MgSc3In2, (110) film, thickness of about 8 Å, with substitution of the outermost In by Ga
functional: vdW-DF3-opt2
work function φ: 3.9 eV

SrPtGa3 [I4mm], (100) surface plane, film thickness 8.7 Å
functional: DFT-HSE06
work function φ: 3.8 eV